Calculated properties

r²SCAN+rVV10 gives RbK4I4Br in I4/m a d<sub>NN</sub>(K–Br) of 3.36 Å, a d<sub>NN</sub>(K–I) of 3.45 Å and a d<sub>NN</sub>(Rb–Br) of 3.48 Å.